HfO9Pb3Ti2 (Cmmm, No. 65), pressurized to 6 GPa
functional: GGA-PBE
computed band gap: 1.95 eV